Calculated properties

Within r²SCAN+rVV10, PrAg3Se3 (P-31m) (remark: 4f moments left out) is found to have a magnetic moment of 0.00 μB per atom.
TaSi2P2SeS (Pnma) was studied in DFT (r2SCAN), where its V/N equals 21.7 Å³ per atom.
Within DFT (r2SCAN), RbTi5O8 (Cm) is found to have a K0 of 105 GPa.
Within DFT (r2SCAN), the (312) PbSiO4 surface (I41/amd) is found to have a specific surface energy of 0.80 J/m².
Within DFT (r2SCAN), PbO2 (Pbca) is found to have a calculated minimum direct band gap of 0.10 eV.
Sr3Sn2Se5 (C2/m) was studied in hybrid DFT (HSE06), where its calculated energy gap equals 2.07 eV.
Within r²SCAN+rVV10, RaAg2SiSe4 (I222) is found to have a ΔEf of -0.90 eV/atom.
KSc3O5 (C2/m) was studied in r²SCAN+rVV10, where its volumetric mass density equals 3.46 g/cm³, its decomposition energy (negative if stable) equals 40 meV/atom and its energy of cohesion equals 6.60 eV/atom.
the (210) MnP-type molybdenum monoarsenide surface was studied in DFT (r2SCAN), where its E_vac − EF equals 4.53 eV.
In experiments on TiN (Fm-3m), the formation enthalpy is -336 kJ/mol, or -1.74 eV/atom (NaCl type, 298 K). titanium mononitride was studied in the RPA on formation and cohesion (on r²SCAN's orbitals) (remark: from hcp Ti), where its E_f (RPA) equals -1.76 eV/atom.
Zn15PtSn8O32 (C2/m) was studied in r²SCANh, where its magnetic moment equals 0.00 μB per atom.
Within DFT (r2SCAN), Cs2TeBrClF4 (P-1) is found to have a ΔEf of -2.24 eV/atom.
Within HSE06+D3, boron monosulfide (R3m) is found to have a calculated minimum direct band gap of 4.15 eV, a volumetric mass density of 2.71 g/cm³ and a decomposition energy (negative if stable) of 7 meV/atom.
Within r²SCAN+rVV10, KNaBaO2 (P-3m1) is found to have a V/N of 18.8 Å³ per atom.
MgIn2(P2S6)2 (P2) was studied in hybrid DFT (HSE06), where its calculated SOC-corrected band gap equals 2.79 eV.
ScZrAl19B42 (Pm) was studied in DFT (r2SCAN), where its K0 equals 192 GPa.